With HSE06, we obtain for the (100) surface of CsRb4F5 (space group C2/m) (5.8 Å film) a computed lowest direct bandgap of 5.003 eV.
Calculations on CdHg5Te6 (space group Pm) with HSE06 yield a computed gap between the highest occupied and lowest unoccupied levels of 0.104 eV.
With PBEsol, we obtain for Sr2SbSnP (space group P2_1/m) a θ_D^el of 175.0 K.
With r2SCAN+rVV10, we obtain for a neutral Zn-site vacancy (VZn) (site 3 of 6) in MgZn6Se7 (space group R3m) (42-atom supercell, referenced to the pure elements) an energy of formation of 3.87 eV.
Calculations on the (100) face of InGa2P3 (space group C2/m) (film thickness 17.9 Å) with HSE06 yield a computed band-gap energy of 1.15 eV.
With rVV10, we obtain for a two-dimensional crystal of CrAlSe3 (space group Cmc2_1) (1 monolayer) a largest local spin magnetic moment μ_spin of 2.938 μ_B.
With r2SCAN, we obtain for NiRhAgCu3 (space group I4/mmm) an electronic DOS in a window of about ±0.4 eV centered on the Fermi energy of 0.809 states/eV per atom, an electron spin polarization in an energy window around E_F of -51.64 %, a largest local spin magnetic moment μ_spin of 0.795 μ_B and a formation energy referenced to the P4/mmm phases of Rh2AgCu3 and Ni2AgCu3 of 0.925 meV atom⁻¹.
Calculations on ZnInAl10 (space group C2/m) with HSE06 (remark: doubtful: it includes the strain energy of another functional's geometry) yield a formation energy of 0.07 eV per atom.
Calculations on the (100) face of ZrIrPtZn (space group I-4m2) (film thickness 10.2 Å) with PET-OMAD-S (machine-learned potential) yield a surface formation energy of 2.08 J/m².
Calculations on S substituting for O in NiRh2O4 (space group I41/amd) (1 in 16) with LDA (remark: doubtful: it includes the strain energy of another functional's geometry) yield a substitution energy of 1.23 eV.
With PBEsol, we obtain for Mn substituting for Ru in MgLa4Ru (space group F-43m) (1 in 4) (remark: doubtful) a net μ_spin per cell of 0.222 μ_B and a largest local spin magnetic moment μ_spin of 0.099 μ_B.
With PBEsol, we obtain for a neutral As vacancy in BaHfAs2 (space group R-3m) (28-atom cell) an electronic DOS in a window of about ±0.4 eV centered on the Fermi energy of 0.342 states/eV per atom.
With r2SCAN, we obtain for a neutral Mg-on-Cd antisite defect (MgCd) (site 1 of 2) in Mg3Cd3Zn2O8 (space group Amm2) (32-atom supercell, referenced to the pure elements) (remark: doubtful: it includes the strain energy of another functional's geometry) an energy of formation of -3.82 eV.
With r2SCAN, we obtain for the (001) face of Ca2AgN (space group Cmcm) (film thickness 4.9 Å) a surface formation energy of 0.67 J/m².
With MS0, we obtain for a neutral Si-site vacancy (VSi) (site 6 of 7) in ordered Sn0.1Ge0.2Si0.7 (space group P1) (cell size N_atoms = 30) (remark: doubtful) a computed gap between the highest occupied and lowest unoccupied levels of 0.000 eV.
With PBEsol, we obtain for La3GaO (space group P4/mmm) an elastic modulus C33 of 56.99 GPa, an elastic modulus C44 of 43.86 GPa, a Poisson's ratio (Voigt–Reuss–Hill average) of 0.337, a longitudinal sound velocity v_l (polycrystalline) of 3.499 km s⁻¹, a transverse elastic wave velocity in the polycrystal of 1.736 km s⁻¹ and a θ_D^el of 203.5 K.
With r2SCAN, we obtain for an Ag dopant on a Ru site (AgRu) in Ti6RuCo3Cu2 (space group P4mm) (1 out of 4) (remark: doubtful) a substitution energy of 2.48 eV.
With r2SCAN, we obtain for a neutral Ta-on-Ir antisite defect (TaIr) (next to 10 Ir and 2 Ta) in TaIr7 (space group Fm-3m) (cell size N_atoms = 32) an electronic DOS in a window of about ±0.4 eV centered on the Fermi energy of 0.709 states/eV per atom.
With optB88-vdW, we obtain for B substituting for Se in a sheet of Pd2Te2SeS (1 in 4) an electronic DOS in a window of about ±0.4 eV centered on the Fermi energy of 0.465 states/eV per atom.
With r2SCAN+SOC, we obtain for the (110) face of PtAg5 (space group P4/mmm) (film thickness 4.0 Å) (remark: doubtful: it includes the strain energy of another functional's geometry) a surface formation energy of 1.22 J/m².
Calculations on the (001) surface of Ta2AlO6 (space group P42/mnm) (17.9 Å film) with HSE06 yield a CBM depth below vacuum of 3.70 eV.
Calculations on YbCd2Sb2 (space group P-3m1) with MS-B86bl (remark: 4f levels left out) yield a computed gap between the highest occupied and lowest unoccupied levels of 0.161 eV.
Calculations on a neutral Nb vacancy in ScNb2Si2 (space group P4/mbm) (30-atom cell) with HSE06 yield an electronic DOS in a window of about ±0.4 eV centered on the Fermi energy of 0.429 states/eV per atom.
With PBEsol, we obtain for the (110) face of ScMnRh2 (space group Fm-3m) (film thickness 8.7 Å) a surface formation energy of 1.96 J/m².
With HSE06, we obtain for the (100) face of K2NiF4-type Ca2SiO4 (film thickness 3.6 Å) a surface formation energy of 1.00 J/m².
With PBEsol, we obtain for the (100) face of Be2SnGeP4 (space group I-4) (film thickness 5.3 Å) (remark: doubtful: the cells may differ in a second way, such as a distortion that only some of them made, so their differences needn't come from the stated change) a valence band maximum below the vacuum level of 4.86 eV.
Calculations on Bi2Sb2S3Se3 (space group Pmc2_1) with r2SCAN+D3(BJ)+SOC yield an atomic volume of 26.6 Å^3/atom.
Calculations on WSSe (space group Pnma) with rVV10 (remark: doubtful) yield an electron band mass of 0.55 m_0.
With PBEsol, we obtain for the (11-20) surface of LiCrSe2 (space group R-3m) (7.3 Å film) a magnetic moment per atom of 0.75 μB per atom.
Calculations on Sb7PS12 (space group Pm) with rev-vdW-DF2 yield a formation energy of -0.35 eV per atom.
With SevenNet-l3i5 (machine-learned potential), we obtain for a S dopant on a Se site (SSe) (next to 3 Mg and 3 Pb) in MgPbSe2 (space group C2/m) (1 out of 16) a substitution energy of -0.19 eV.
With PBEsol, we obtain for LaNiO3 (space group R-3c) an electronic DOS in a window of about ±0.4 eV centered on the Fermi energy of 0.390 states/eV per atom, an electron spin polarization in an energy window around E_F of -11.41 % and a largest local spin magnetic moment μ_spin of 0.202 μ_B.